When the etch step (*Si)(*SiH)2SiF + HF(g) + NH3(g) → (*SiH)2SiF2 + *SiH + NH3(g) (HF breaking the Si-Si back bond, with NH3 as the proton's relay) on Si(110), with one H on each top Si atom (1.25 nm² cell) is calculated with r2SCAN+rVV10 (remark: the saddle may be that of another motion), the vibrational zero-point correction to ΔE‡ with respect to the pre-reaction adsorption complex is 0.09 eV and the zero-point energy difference, transition state minus isolated reactants is 0.24 eV.
We ran r2SCAN+rVV10 on the reaction H2O → OH* + H* (dissociative adsorption) on bare wurtzite ZnO(10-10) (1.34 nm² cell) and found that its ΔZPE‡ relative to the adsorbed pre-reaction complex is -0.11 eV, its zero-point correction to ETS − E(separated reactants) is -0.02 eV, its ΔZPE_ads (pre-reaction state) is 0.09 eV and its zero-point correction to the energy of reaction, from isolated reactants to the product is 0.10 eV.
We ran r2SCAN+rVV10 on the reaction O-H* + InEt3 → O-InEt2* + C2H6 (first ligand exchange) on α-cristobalite SiO2(101) with 4.9 single silanols per nm² (1.63 nm² cell) and found that its ΔZPE‡ relative to the adsorbed pre-reaction complex is -0.10 eV, its zero-point correction to ETS − E(separated reactants) is -0.07 eV, its ΔZPE_ads (pre-reaction state) is 0.03 eV and its change in zero-point energy from isolated reactants to isolated products is 0.04 eV.
When the reaction OH* + H* → H2O(g) (recombinative desorption) at two neighbouring top atoms (In-OH and In-H) on otherwise hydrogen-covered InN(0001) surface (three-quarters of the surface atoms H-terminated, A = 1.30 nm² per cell) is calculated with r2SCAN+rVV10 (remark: the surface rearranged as it relaxed), the zero-point correction to the activation barrier is -0.07 eV and the change in zero-point energy on reaction to the separated products is 0.03 eV.
When the reaction N-AlMe(OiPr)* + N2H4 → N-Al(OiPr)(NHNH2)* + CH4 (co-reactant's ligand exchange; following N-H* + AlMe2(OiPr) → N-AlMe(OiPr)* + CH4; the grafted Al is bonded to one N and two NH2 of the surface) on β-Si3N4(0001) with 6.0 NH2 and 6.0 NH per nm² (1.50 nm² cell) is calculated with r2SCAN+rVV10, the ΔZPE‡ relative to the adsorbed pre-reaction complex is -0.15 eV, the zero-point correction to ETS − E(separated reactants) is -0.10 eV, the ΔZPE_ads (pre-reaction state) is 0.05 eV and the change in zero-point energy from isolated reactants to isolated products is -0.03 eV.
When the reaction O-H* + Sb(NMe2)3 → O-Sb(NMe2)2* + HNMe2 (first ligand exchange) on hydroxylated α-Al2O3 substrate, (0001) face, bridging OH site density 15.3 nm⁻² (slab model with a 1.37 nm² lateral cell) is calculated with r2SCAN+rVV10, the ΔE_ZPE of the intrinsic activation barrier (adsorbed state → TS) is -0.02 eV, the zero-point vibrational contribution to the energy of the activated complex, relative to the separated reactants is -0.02 eV, the zero-point vibrational contribution to ΔE_ads in the pre-reaction state is 0.00 eV and the zero-point vibrational energy (ZPVE) correction to the reaction energy between separated reactants and separated products is -0.02 eV.
When the reaction AsH3(g) → AsH2* + H* (dissociative adsorption; AsH2 goes to the Ga atom and H to the As atom) at two bonded surface atoms (bare Ga and bare As) on clean GaAs(110), strained by +1.5% in its plane (1.39 nm² cell) is calculated with r2SCAN+rVV10, the ΔE_ZPE of the intrinsic activation barrier (adsorbed state → TS) is -0.10 eV, the zero-point vibrational contribution to the energy of the activated complex, relative to the separated reactants is -0.04 eV, the zero-point vibrational contribution to ΔE_ads in the pre-reaction state is 0.06 eV and the ΔE_ZPE of the product state, referenced to the separated reactants is 0.03 eV.
We ran r2SCAN+rVV10 on the reaction WCl5 → WCl4* + Cl* (dissociative adsorption) on bare Ag(111) surface (slab model with a 1.15 nm² lateral cell) and found that its ΔE_ZPE of the intrinsic activation barrier (adsorbed state → TS) is -0.01 eV, its zero-point vibrational contribution to the energy of the activated complex, relative to the separated reactants is -0.01 eV, its zero-point vibrational contribution to ΔE_ads in the pre-reaction state is 0.00 eV and its ΔE_ZPE of the product state, referenced to the separated reactants is -0.01 eV.